Calculated properties

Calculations on Pd3Cu3Sn2 [Pmmm] with r2SCAN yield a mean atomic volume of 15.0 Å3/atom.